CuC₂N₃ (Cmcm) (strained +3.6% in shear between [001] and [100]) was studied in PBEsol+D3, where its effective mass of electrons equals 0.33 m_e.

Sc3RuIr2Al3 (P-62m) (-3.6% uniaxial strain along [0001]) was studied in r²SCAN, where its average transverse strain equals 1.095 %.

Within LDA, SnMnNa₂S₄ (I4̄) is found to have a volume of 23 Å^3/atom.

Within HSE06, GaTi₃N₂ (P6₃/mmc) (P = 2.5 GPa) is found to have a density of electronic states g(E) within roughly 0.4 eV on either side of the Fermi level of 0.378 states/eV per atom.